Simulation summary

Formula, Symmetry, measured, Functional, Result
WFeSr2O6, "I4, no. 79", -, r2SCAN+U, net moment 0.00 μB/atom
BeNi3Ti3P2, "P-62m, no. 189", -, DFT-r2SCAN, bulk modulus 194 GPa
In2TlRb2, "I4/mmm, no. 139", -, r2SCAN+rVV10, shear modulus 13.3 GPa; Young's modulus 32.9 GPa
TlAgTe2, P4/nmm, "TlAgTe2 (phase not stated): formation enthalpy = -71.5 kJ/mol (298 K, EMF)", r2SCAN+rVV10, energy of formation -0.19 eV/atom
Al2Ni3ZnO8, "Cm, no. 8", -, r2SCAN+U, volume 9.6 Å³/atom
MnZn2As2, I-42m, -, r2SCAN+rVV10, net moment 0.00 μB/atom
Li5Ba3N, P63/mcm, -, DFT-r2SCAN, volume 33.1 Å³/atom
FeCa2O3Br, "P4/nmm, no. 129", -, DFT-r2SCAN, density 3.97 g/cm³; energy above competing phases -4 meV/atom; cohesive energy 5.19 eV/atom